DFT results

## fully oxygen-covered TiN(111), with the O adatoms extending the N sublattice and a third of them carrying H, surface Ti atom (bonded to 3 O, and to 3 F and Mo of the adsorbate; 1.0 Å above the adsorbate-free surface's top heavy atom) beside intact adsorbed MoF6, coverage 1.08 per nm²
r²SCAN ΔSCF on r²SCAN+rVV10 geometries results
remark: its lab check passed, but had no case like this; an idealized termination; may be in another magnetic state; its calibration, in a metal, may not carry over; a bond of the surface opens
Ti 2p3/2 core-level binding energy (CLBE, Fermi-level reference, aligned to one measured peak): 454.67 eV

## monoclinic HfO2(010) between TiN(001) electrodes with 7.5 more O per nm², Ti atom (bonded to 1 F at 1.98 Å and 5 N at 1.99 to 2.13 Å; bonded to the added F; 0.4 Å into the electrode from the electrode's outer plane) at F on O's site (1.6 Å into the monoclinic HfO2(010) from the electrode's outer plane) in a stack
PBEsol ΔSCF on r²SCAN geometries results
remark: atoms' shifts narrowly missed their lab check; one small model of the interface
Ti 2p3/2 core-electron binding energy (CEBE) from the Fermi level, with one-line calibration to experiment: 455.90 eV
Ti 2p core-electron binding energy (CEBE) minus its mean inside the electrode without the defect: 0.32 eV
initial-state component of the Ti 2p binding-energy shift, referenced to the average peak position inside the electrode in the defect-free structure: 0.10 eV
screening contribution to the Ti 2p binding-energy shift, referenced to the average inside the electrode of the defect-free stack: 0.22 eV

## clean (001)-oriented C54 TiSi2 surface, surface Ti atom (bonded to H and 8 Si, and to Ge of the adsorbate; level with the adsorbate-free surface's top heavy atom) beside reacted GeH4 (split into GeH3 (on Si and Ti) and H (on Si and Ti)), coverage 0.64 per nm²
PBEsol ΔSCF on r²SCAN+rVV10 geometries results
remark: its lab check passed, but had no case like this; the thin slab distorts; the surface is metastable, as it has a lower form; its calibration, in a metal, may not carry over; other products may be lower
Ti 2p3/2 core-level binding energy (CLBE, Fermi-level reference, aligned to one measured peak): 453.70 eV

## bare anatase-phase TiO2 (101) substrate, surface Ti atom (bonded to 5 O, and to Cl of the adsorbate; 0.7 Å below the adsorbate-free surface's top heavy atom; one of 3 alike) beside the adsorbed product of the step HfCl4 → HfCl3* + Cl*, coverage 0.86 per nm²
r²SCAN ΔSCF on r²SCAN+rVV10 geometries results
remark: its lab check passed, but had no case like this; its calibration, in a metal, may not carry over; the product may have lower forms; less sure, as electrons probably drifted into a level that the hole pulls down; less sure for a transition metal in a compound
Ti 2p3/2 XPS peak position on a binding-energy scale zeroed at the adsorbate-free surface's vacuum level and calibrated with one measured line: 463.44 eV

## orthorhombic Hf0.5Zr0.5O2 slab between the (111) surfaces of two TiN electrodes, Ti atom (bonded to 3 N at 2.05 to 2.10 Å, 1 O at 2.31 Å and 1 Zr at 3.46 Å; in the electrode's outer plane that the polarization points towards) in a stack
LAK ΔSCF on r²SCAN geometries results
remark: atoms' shifts narrowly missed their lab check; one small model of the interface; the stack's own moments are left out
Ti 2p3/2 core-electron binding energy (CEBE) from the Fermi level, with one-line calibration to experiment: 454.40 eV
shift in Ti 2p binding energy from its average over the electrode's interior titanium atoms: -0.58 eV